DFT results

PET-OMAD-S (machine-learned potential) gives Pd<sub>2</sub>AuZn<sub>6</sub> intermetallic [P-62m, no. 189] a lowest optical phonon at the zone centre (negative if imaginary) of 16.16 cm⁻¹.
PET-OMAD-S (machine-learned potential) predicts that CaAl<sub>3</sub>Ge (calcium aluminum germanide) [P1, no. 1] has a formation energy of -0.24 eV per atom.
HSE03 predicts that the (110) face of NbMoGe<sub>4</sub> (niobium molybdenum germanide) [C2/m, no. 12] (9.3 Å thick) has a work function of 4.82 eV.
PET-OMAD-S (machine-learned potential) predicts that Ba2Ca2Bi2S [Fmmm] has a volume of 35.4 Å³ per atom.
r2SCAN predicts that the (100) surface of TlNiO3 [Pnma] (5.3 Å film) has an ionization potential of 6.14 eV.
MACE-MPA-0 (machine-learned potential) gives the (11-20) face of Cd<sub>2</sub>ZnSe<sub>3</sub> (cadmium zinc selenide) [P3m1, no. 156] (8.4 Å thick) a surface energy of 0.24 J/m².
rev-vdW-DF2 predicts that the (010) surface of Sr2Ag2Ge [C2/c] (8.9 Å film) has a density of states within about 0.2 eV of the Fermi level of 0.450 states/eV per atom.
HSE12 predicts that the (110) surface of Rh2Sn [Pnma] (10.0 Å film) (remark: doubtful: it includes the strain energy of another functional's geometry) has a surface energy of 1.82 J/m².
PBEsol predicts that La<sub>3</sub>Fe<sub>2</sub>B<sub>2</sub>N<sub>3</sub> [I4/mmm, no. 139] has a formation energy of -1.01 eV per atom.
HSE06 predicts that a Pd substitutional on Pt in Pt<sub>2</sub>NiCu<sub>9</sub> intermetallic [P-3m1, no. 164] (site fraction 1/6) has a substitution energy of 0.12 eV.
HSE06+D3 gives Y2In2SeS5 [Cm] an energy of mixing from YInSe3 and YInS3 in the P3m1 structure of 15.92 meV/atom.
HSE06+D3(BJ) predicts that Se substituting for S (site 1 of 4) in SnPtS4 [P-3m1] (1 in 24) has a calculated widest gap near the Fermi level of 1.171 eV and a calculated gap between filled and empty levels of 1.171 eV.
rev-vdW-DF2 gives a neutral P self-interstitial in LaMnRuP<sub>2</sub> (lanthanum manganese ruthenium phosphide) [I-4m2, no. 119] (25-atom host supercell) a density of states within about 0.4 eV of the Fermi level of 0.610 states/eV per atom.
r2SCAN gives MoGeSi [P4/mmm, no. 123] a density of states within about 0.2 eV of the Fermi level of 0.102 states/eV per atom.
SOGGA gives a neutral missing Ag atom (site 2 of 3) in Ag<sub>3</sub>Cu intermetallic [P4/nmm, no. 129] (copper-rich, 32 atoms/cell) (remark: doubtful: it includes the strain energy of another functional's geometry) a formation energy of 1.29 eV.
PBEsol gives a Pd substitutional on Au in LiAuP<sub>2</sub> (lithium gold phosphide) [Cc, no. 9] (site fraction 1/10) a calculated gap between filled and empty levels of 0.000 eV.
OFR2 gives a neutral missing N atom in Zr<sub>5</sub>C<sub>3</sub>N<sub>2</sub> [R-3m, no. 166] (40-atom host supercell) a density of states within about 0.4 eV of the Fermi level of 0.227 states/eV per atom.
PET-MAD-S 1.6 (machine-learned potential) predicts that ZrTa<sub>2</sub>NbN<sub>4</sub> (zirconium tantalum niobium nitride) [P4mm, no. 99] has a formation energy of -1.29 eV per atom.
vdW-DF2 predicts that the (001) surface of Co5Ni2 [C2/m] (10.8 Å film) has a work function of 4.70 eV.
r²SCAN50 predicts that a neutral missing Br atom (site 2 of 2) in Na<sub>2</sub>AgSbBr<sub>6</sub> [R3, no. 146] (30-atom host supercell) has a calculated widest gap near the Fermi level of 4.087 eV, a calculated gap between filled and empty levels of 4.087 eV, a net spin moment of the cell of 1 μB and a largest spin moment on one atom of 0.449 μB.
r²SCAN+SOC predicts that the (100) surface of Au8Ag3 [C2/m] (13.2 Å film) (remark: doubtful: it includes the strain energy of another functional's geometry) has a surface energy of 1.15 J/m².
PBEsol predicts that the neutral v_{F} defect (site 2 of 2) in tetragonal Ba2AgCuTe2F2 [P-4m2, tetragonal] (32-atom cell, from the pure elements) has a formation energy of 6.09 eV.
LDA predicts that a neutral Sb-on-Se antisite in La4SbP2Se [P2/m] (32-atom cell, from the pure elements) (remark: doubtful: it includes the strain energy of another functional's geometry) has a formation energy of 1.59 eV.
r2SCAN gives the (001) surface of Ru6Al5P [Immm] (18.8 Å film) a mean distance to the nearest neighbour of 2.508 Å, a distance between the film's outermost nuclei of 17.02 Å and a shortest distance between two atoms of 2.417 Å.
r2SCAN predicts that a neutral Pd-on-Si antisite (site 1 of 3) in Sr2Pt3PdSi4 [P-4m2] (30-atom cell, from the pure elements) has a formation energy of 0.74 eV.
r2SCAN predicts that Mg<sub>3</sub>CuAl<sub>3</sub>Ge<sub>2</sub> (magnesium copper aluminum germanide) [P31m, no. 157] has a density of states within about 0.4 eV of the Fermi level of 0.236 states/eV per atom.
PBEsol gives CaCu<sub>2</sub>Si (calcium copper silicide) [P6<sub>3</sub>/mmc, no. 194] (remark: without LO-TO splitting) a highest zone-center phonon frequency of 350 cm⁻¹.
HSE12 gives the (100) face of CaAu<sub>4</sub>Cd<sub>2</sub> intermetallic [I4/mmm, no. 139] (7.1 Å thick) a calculated band gap of 0.00 eV.
HSE06+D3(BJ) predicts that a neutral missing S atom in HfPt<sub>4</sub>S<sub>2</sub>Se<sub>8</sub> [P-3m1, no. 164] (45-atom simulation cell, with respect to the elemental phases) (remark: doubtful: it includes the strain energy of another functional's geometry) has a formation energy of 2.57 eV.
HSE06 gives a Sb substitutional on Ru in CsCl-type ruthenium monosilicide [Pm-3m, no. 221] (site fraction 1/16) a density of states within about 0.4 eV of the Fermi level of 0.198 states/eV per atom.
N12 gives the (001) face of ZrCo<sub>4</sub>Ge<sub>6</sub> (zirconium cobalt germanide) [I-42m, no. 121] (8.5 Å thick) a density of states within about 0.2 eV of the Fermi level of 0.562 states/eV per atom.
optB88-vdW predicts that a neutral Ir-on-Ta antisite in TaNb<sub>5</sub>Ir<sub>2</sub> intermetallic [P-4m2, no. 115] (32-atom simulation cell, with respect to the elemental phases) (remark: doubtful: it includes the strain energy of another functional's geometry) has a formation energy of 0.03 eV.